DFT (r2SCAN) run on 3C-silicon carbide, Si vacancy paired with a substitutional O impurity at the C site, lowest-energy configuration for each charge state (remark: not checked against measurements) finished: lowest principal elastic dipole moment at charge -1 and EF = Ev (positive sign: defect expands the lattice) = -6.2 eV, intermediate principal value of the elastic dipole tensor (positive = expansive) for charge state -1, Fermi level at the VBM = 0.6 eV, elastic dipole tensor, max. principal value (q = -1, EF at VBM, > 0 for expansion) = 2.7 eV
hybrid DFT (HSE06) run on polar orthorhombic hafnia (No. 29), substitutional Y impurity at the Hf site paired with a substitutional La impurity at the Hf site, lowest-energy configuration for each charge state (remark: the pair may not be bound; not checked against measurements) finished: lowest principal elastic dipole moment at charge -2 and EF = Ev (positive sign: defect expands the lattice) = 23.8 eV, intermediate principal value of the elastic dipole tensor (positive = expansive) for charge state -2, Fermi level at the VBM = 29.5 eV, elastic dipole tensor, max. principal value (q = -2, EF at VBM, > 0 for expansion) = 40.3 eV
DFT (r2SCAN) run on zircon-type hafnium silicate, O vacancy paired with a substitutional S impurity at the O site, minimum-energy geometry along the jump path (remark: not checked against measurements) finished: lowest principal elastic dipole moment at charge +2 and EF = Ev (positive sign: defect expands the lattice) = 3.3 eV, intermediate principal value of the elastic dipole tensor (positive = expansive) for charge state +2, Fermi level at the VBM = 13.4 eV, elastic dipole tensor, max. principal value (q = +2, EF at VBM, > 0 for expansion) = 21.6 eV
DFT (PBEsol) run on rhombohedral perovskite LAO, Li interstitial defect, minimum-energy geometry along the jump path (remark: rough, as the host's stress is far from linear; depends on the cell's size; not checked against measurements) finished: lowest principal elastic dipole moment at charge +1 and EF = Ev (positive sign: defect expands the lattice) = 2.3 eV, intermediate principal value of the elastic dipole tensor (positive = expansive) for charge state +1, Fermi level at the VBM = 7.1 eV, elastic dipole tensor, max. principal value (q = +1, EF at VBM, > 0 for expansion) = 18.0 eV
DFT (r2SCAN) run on α-aluminum oxide, substitutional Zr impurity at the Al site paired with a substitutional F impurity at the O site, lowest-energy configuration for each charge state (remark: the supercell may bias an open shell's anisotropy; not checked against measurements) finished: lowest principal elastic dipole moment at charge +1 and EF = Ev (positive sign: defect expands the lattice) = 15.7 eV, intermediate principal value of the elastic dipole tensor (positive = expansive) for charge state +1, Fermi level at the VBM = 18.6 eV, elastic dipole tensor, max. principal value (q = +1, EF at VBM, > 0 for expansion) = 30.5 eV
DFT (r2SCAN) run on baddeleyite (zirconium dioxide), substitutional Ti impurity at the Zr site paired with a substitutional La impurity at the Zr site, lowest-energy configuration for each charge state (remark: not checked against measurements) finished: lowest principal elastic dipole moment at charge -1 and EF = Ev (positive sign: defect expands the lattice) = 4.6 eV, intermediate principal value of the elastic dipole tensor (positive = expansive) for charge state -1, Fermi level at the VBM = 10.7 eV, elastic dipole tensor, max. principal value (q = -1, EF at VBM, > 0 for expansion) = 22.5 eV
DFT (r2SCAN) run on wurtzite aluminum nitride, substitutional Ca impurity at the Al site paired with a substitutional C impurity at the N site, lowest-energy configuration for each charge state (remark: not checked against measurements) finished: lowest eigenvalue of the elastic dipole tensor in charge state 0 (positive for lattice expansion) = 17.1 eV, intermediate principal elastic dipole component, charge 0 (sign convention: positive = expansive) = 17.9 eV, largest principal value of the elastic dipole tensor in charge state 0 (positive for lattice expansion) = 22.7 eV
DD-r2SCAN run on wurtzite gallium nitride, substitutional Be impurity at the Ga site paired with a substitutional Be impurity at the Ga site, lowest-energy configuration for each charge state (remark: the pair may not be bound; not checked against measurements) finished: lowest principal elastic dipole moment at charge -2 and EF = Ev (positive sign: defect expands the lattice) = -18.4 eV, intermediate principal value of the elastic dipole tensor (positive = expansive) for charge state -2, Fermi level at the VBM = -17.9 eV, elastic dipole tensor, max. principal value (q = -2, EF at VBM, > 0 for expansion) = -12.1 eV